First-principles data

Ag$_{4}$Pd$_{5}$Sm (space group P$\bar{4}$m2, #115) / DFT (r2SCAN) / mass per unit volume: 10.91 g cm⁻³ / energy above the convex hull of competing phases: 6 meV atom⁻¹ / density of states at the Fermi level: 0.24 per eV per atom
C$_{4}$CaLa (space group P4/mmm, #123) / DFT (r2SCAN) / mass per unit volume: 3.79 g cm⁻³ / energy above the convex hull of competing phases: 85 meV atom⁻¹ / cohesive energy (E$_{coh}$): 6.28 eV/atom / density of states at the Fermi level: 0.24 per eV per atom
MoO$_{6}$V$_{3}$ (space group R3, #146) / r2SCAN+U / mass per unit volume: 5.40 g cm⁻³ / energy above the convex hull of competing phases: 14 meV atom⁻¹
CaAlO(BO3) (space group Ccc2) / DFT (r2SCAN) / mass per unit volume: 2.61 g cm⁻³ / energy above the convex hull of competing phases: 10 meV atom⁻¹ / cohesive energy (E$_{coh}$): 6.46 eV/atom